{"formula": "amorphous indium gallium oxide with an atomic In:Ga ratio of 2:1", "case": "O atom (neighbours Ga at 1.93 Å (which has 5 O), In at 2.13 Å (5 O), In at 2.14 Å (5 O); 2.8 Å from the defect) at an O vacancy (charge 0; the missing O was bonded to 2 In and 1 Ga; nearest metals Ga at 1.7 Å, In at 1.9 Å, In at 2.4 Å, In at 3.0 Å and Ga at 3.1 Å)", "xc": "LAK with a full core hole on r2SCAN geometries", "remark": "such values missed their lab check; a learned potential made the glass", "defect-induced shift of the same atom's O K-edge onset [eV]": -0.28, "O K-edge absorption centroid shift relative to the same atom without the defect [eV]": 0.08}